ordered Mg0.75Zn0.25O (P-43m, No. 215) | PET-OMAD-S (machine-learned potential) | κl,avg (300 K): 36.24 W/mK | isotropic average of the lattice thermal conductivity tensor at room temperature in the absence of isotopic disorder: 39.24 W/mK
Mo4CuGa (I422, No. 97) | PET-OMat-S (machine-learned potential) (remark: without LO-TO splitting) | top zone-centre optical mode: 308 1/cm